Simulation summary

At the r2SCAN ΔSCF on r2SCAN+rVV10 geometries level, a surface Al atom (bonded to 3 N, and to C of the adsorbate; 1.7 Å below the adsorbate-free surface's top heavy atom; Al-N 1.90 to 1.91 Å, Al-adsorbate C 2.08 Å) beside intact adsorbed GaMe3 on AlN (0001) face with adsorbed fluorine (F/top-layer Al atomic ratio = 0.75) (coverage 1.00 per nm²) (remark: its lab check passed, but had no case like this; the slab has an unscreened polarization field; at best metastable, as a reacted form is lower; a bond of the surface opens) shows an Al 2p3/2 XPS shift due to final-state effects, measured from the substrate's own peak of 0.04 eV.